compound  case  theory  remark  activation barrier (from the adsorbed state) [eV]  transition-state energy (relative to the separated reactants) [eV]
SiOCH model surface of methylated a-SiO2 (2.8 Si-CH3/nm², 1.4 OH/nm²)  reaction O-H* + HfCpCl3 → O-Hf(C5H5)Cl2* + HCl (HfCpCl3 = trichloro(cyclopentadienyl)hafnium), in-plane cell area 1.45 nm²  ωB97M-V//r2SCAN+rVV10  r2SCAN+rVV10 missed its lab check on barriers; one patch of a glass that a learned potential made; the slab may have a lower form  0.61  -0.28
Si(100)-(2×1) with H-Si-Si-H surface dimers (one H per dimer atom)  reaction Si-H* + RuCp2 → Si-Ru(C5H5)* + CpH (RuCp2 = bis(cyclopentadienyl)ruthenium), in-plane cell area 1.18 nm²  r2SCAN+rVV10  this method missed its lab check on barriers  1.82  1.26